AK13 gives HfInNaF$_6$ [P312] (+3% (10-10) biaxial strain, out-of-plane dimension fixed) a hole mass (harmonic mean over directions) of 2.307 m_e.

r2SCAN predicts that Ga$_3$InP$_4$ [P-4m2] has a hole mass (harmonic mean over directions) of 0.229 m_e.

AK13 predicts that sulfur [P2$_1$/c] (remark: doubtful) has a hole mass (harmonic mean over directions) of 2.881 m_e.

PBEsol predicts that zirconium germanate [P4/nbm] (under biaxial strain of +1% in the (001) plane) (remark: doubtful) has a hole mass (harmonic mean over directions) of 2.073 m_e.